Calculated properties

* amorphous Si3N4 with surface densities of 4.3 NH2 and 4.3 NH per nm², reaction C2H5S2* → C2H4S + S* + H* at a full inhibitor layer of 1,2-ethanedithiol (bound by ethanedithiol + NH2* → C2H5S2* + NH3; 3.4 per nm²), 1.16 nm² cell: transition-state theory on ωB97M-V//r²SCAN+rVV10 (remark: r2SCAN+rVV10 missed its lab check on layers' densities and losses; its edge-sharing tetrahedra may be unusually reactive; one patch of a glass that a learned potential made; other bonds change too; the reference surface relaxed to a lower form; the slab has a lower form) Arrhenius activation energy of the forward reaction (250 °C) 2.46 eV, log10 of the rate constant of the forward reaction in s⁻¹ (250 °C) -11.3, log10 of the reverse rate constant in s⁻¹ (250 °C) -3.0, Arrhenius activation energy of desorption of the gaseous product (250 °C) 0.53 eV, log10 of the rate constant of desorption of the gaseous product in s⁻¹ (250 °C) 10.5